Calculated properties

At the DFT-PBEsol level, MgAg2GeSe4 in I-42m shows a formation energy of -0.41 eV per atom.